* triclinic C9H8BrNO (space group P-1), at 6 GPa: GLLB-SC calculated smallest direct gap 4.188 eV
* rhombohedral AgF2H (space group R-3m): r²SCAN (remark: doubtful) harmonic average of the effective mass of holes over crystal directions 6.098 m_e